## K3Al12O4N10 (P-42m), (001) slab
r2SCAN+rVV10 results
work function: 2.4 eV

## Na6Ti14N21 (P-3)
DFT (r2SCAN) results
bulk modulus: 155 GPa

## Li2NbF6 (P-31m), (10-10) slab
DFT (r2SCAN) results
surface energy: 0.3 J/m²

## W7Sb4Se14 (P-3)
r2SCAN+D4 results
bulk modulus: 35 GPa

## NiPS3 (C2/m)
r2SCAN+rVV10 results
barrier to sliding: 1.39 meV/Å²

## Ta3VP4 (Pmm2)
DFT (r2SCAN) results
density: 9.84 g/cm³
energy above competing phases: 26 meV/atom
cohesive energy: 6.23 eV/atom
states at Fermi level: 0.06 per eV per atom

## CuBTe2 (Pna2_1)
HSE06+D3 results
net magnetic moment: 0.0 μB per atom

## KB4N4 (R-3m)
r2SCAN+rVV10 results
volume: 18 Å³ per atom

## YPdIn2 (Cmcm), (010) surface, another cut
DFT (r2SCAN) results
surface energy: 1.1 J/m²

## Y6Nb3C8 (P-31m), H interstitial defect
DFT (r2SCAN) results
binding energy of one added H atom: 1.40 eV
volume that one added H atom takes up: -1.4 Å³
change of the cell's net moment with one H atom added: -0.85 μB

## NiPt3Zn4 (I4/mmm)
DFT (r2SCAN) results
shear modulus: 71 GPa
Young's modulus: 189 GPa

## SrIrAl4 (Pmma), (001) slab
DFT (r2SCAN) results
work function: 2.6 eV

## ScZr2Co (Pnma)
DFT (r2SCAN) results
density: 5.89 g/cm³
energy above competing phases: 67 meV/atom
cohesive energy: 5.13 eV/atom
states at Fermi level: 0.87 per eV per atom

## CdNiGe2O6 (C2/c)
DFT (r2SCAN) results
volume: 12 Å³ per atom

## BaCN2 (R3c)
hybrid DFT (HSE06) results
theoretical least direct gap: 3.98 eV
theoretical band gap with spin-orbit coupling: 3.83 eV

## Sr3GaTe4 (R-3m), neutral Te vacancy, Te-rich limit
DFT (r2SCAN) results
formation energy: 2.8 eV

## BaAc3Cu2N4 (Amm2), compare: mixture
DFT (PBEsol) results
volume in PBEsol: 19.07 Å³ per atom
formation energy in PBEsol: -0.816 eV per atom

## Ni5Rh2O8 (P-1)
r2SCAN+U results
net magnetic moment: 0.0 μB per atom

## FeCoPt7 (P312)
DFT (r2SCAN) results
density: 18.60 g/cm³
energy above competing phases: 33 meV/atom
cohesive energy: 5.63 eV/atom
states at Fermi level: 0.85 per eV per atom

## Y5Os4Ge10 (P4/mbm), (100) slab
DFT (r2SCAN) results
surface energy: 1.5 J/m²

## NdTa3O9 (P2_1/m)
DFT (r2SCAN) results
remark: 4f levels left out
theoretical band gap: 3.8 eV

## KGa2Mo6N9 (P-6c2)
DFT (r2SCAN) results
theoretical band gap: 0.0 eV

## Be6Ga8AlSi6B3N24 (P1)
hybrid DFT (HSE06) results
volume: 9 Å³ per atom

## TeSeO4 (Ima2)
hybrid DFT (HSE06) results
theoretical least direct gap: 4.31 eV
theoretical band gap with spin-orbit coupling: 4.04 eV